DFT results

formula, symmetry, method, width of hyperbolic range [eV], mean interband ε2 from 800 to 2500 nm
Mg3Pt4Ga, "I4/mmm, no. 139", r2SCAN, 0.00, 22
AgAl3, R-3m, r2SCAN, 0.00, 56
ScIr3, "I4/mmm, no. 139", r2SCAN, 0.00, 59
Y6P3Se2S, "C2/m, no. 12", r2SCAN, 0.00, 3.6
Ni3Bi4, "C2/m, no. 12", r2SCAN, 0.00, 52
CaPd2Ga2, P4/nmm, r2SCAN, 0.00, 45
FeAgZn2, "R-3m, no. 166", r2SCAN, 0.00, 61
NdCo4B, "P6/mmm, no. 191", r2SCAN, 0.00, 46
Zr4NiGe, "I422, no. 97", r2SCAN, 0.00, 49
Sr2Pt2Cu, "Immm, no. 71", r2SCAN, 0.00, 20
Ta3Nb4W2, "C2/m, no. 12", r2SCAN, 0.00, 26
Rh2ZnB, "R3m, no. 160", r2SCAN, 0.00, 16
Sr3Rh7B2, "R-3m, no. 166", r2SCAN, 0.00, 48
Y3P2S, "P-3m1, no. 164", r2SCAN, 0.00, 3.3
Y2Ni3, "Cmce, no. 64", r2SCAN, 0.00, 42
LaIr2SnGe, "P4/nmm, no. 129", r2SCAN, 0.00, 34